DFT results

We ran DFT-LDA on Ba2H2BrI (#99) (remark: without LO-TO splitting) and found that its highest zone-center phonon is 849 cm⁻¹.

When ZnHgCd2Te4 (#38) is calculated with Stillinger-Weber (force field) (remark: without LO-TO splitting), the highest zone-center phonon is 254 cm⁻¹.